formula, case, theory, remark, result
gaseous Nb((CH3)3CN)(N(CH3)2)3, 10 Pa in 100 Pa of N2, unimolecular rate theory on ωB97M-V//PBE0-D3(BJ), this method missed its lab check on main-group rates, log10 of an upper bound on the summed rates of all one-step unimolecular decomposition channels in s⁻¹ at 300 °C -1.6; log10 of an upper bound on the summed rates of all one-step unimolecular decomposition channels in s⁻¹ at 400 °C 1.1
gaseous NbCp(CO)4, 10 Pa in 100 Pa of N2, unimolecular rate theory on CCSD(T)//PBE0-D3(BJ), "the same calculation in ωB97M-V missed its lab check on main-group rates; the fastest channel needs a change of spin, so may be far slower; a ground state's spin is unsure", log10 of an upper bound on the summed rates of all one-step unimolecular decomposition channels in s⁻¹ at 100 °C -7.0; log10 of an upper bound on the summed rates of all one-step unimolecular decomposition channels in s⁻¹ at 200 °C -1.4; log10 of an upper bound on the summed rates of all one-step unimolecular decomposition channels in s⁻¹ at 300 °C 2.2; log10 of an upper bound on the summed rates of all one-step unimolecular decomposition channels in s⁻¹ at 400 °C 4.6; temperature at which the upper bound on the total single-step unimolecular decomposition rate constant reaches 0.01 s⁻¹ 185 °C
gaseous CH2CCHCHCHCCH, 10 Pa in 100 Pa of N2, unimolecular rate theory on ωB97M-V//PBE0-D3(BJ), this method missed its lab check on main-group rates; faster routes may be missing, log10 of an upper bound on the summed rates of all one-step unimolecular decomposition channels in s⁻¹ at 100 °C -31.5; log10 of an upper bound on the summed rates of all one-step unimolecular decomposition channels in s⁻¹ at 200 °C -21.3; log10 of an upper bound on the summed rates of all one-step unimolecular decomposition channels in s⁻¹ at 300 °C -14.6; log10 of an upper bound on the summed rates of all one-step unimolecular decomposition channels in s⁻¹ at 400 °C -9.8; temperature at which the upper bound on the total single-step unimolecular decomposition rate constant reaches 0.01 s⁻¹ 670 °C
gaseous HfI3, 10 Pa in 100 Pa of N2, unimolecular rate theory on r2SCAN-D4//PBE0-D3(BJ), the same calculation in ωB97M-V missed its lab check on main-group rates, log10 of an upper bound on the summed rates of all one-step unimolecular decomposition channels in s⁻¹ at 100 °C -36.6; log10 of an upper bound on the summed rates of all one-step unimolecular decomposition channels in s⁻¹ at 200 °C -26.2; log10 of an upper bound on the summed rates of all one-step unimolecular decomposition channels in s⁻¹ at 300 °C -19.5; log10 of an upper bound on the summed rates of all one-step unimolecular decomposition channels in s⁻¹ at 400 °C -14.9
gaseous Ti(C6H6)2, 10 Pa in 100 Pa of N2, unimolecular rate theory on CCSD(T)//PBE0-D3(BJ), "the same calculation in ωB97M-V missed its lab check on main-group rates; the fastest channel needs a change of spin, so may be far slower; the program warned about an electronic state; a ground state's spin is unsure", log10 of an upper bound on the summed rates of all one-step unimolecular decomposition channels in s⁻¹ at 100 °C -29.5; log10 of an upper bound on the summed rates of all one-step unimolecular decomposition channels in s⁻¹ at 200 °C -18.9; log10 of an upper bound on the summed rates of all one-step unimolecular decomposition channels in s⁻¹ at 300 °C -12.1; log10 of an upper bound on the summed rates of all one-step unimolecular decomposition channels in s⁻¹ at 400 °C -7.3; temperature at which the upper bound on the total single-step unimolecular decomposition rate constant reaches 0.01 s⁻¹ 560 °C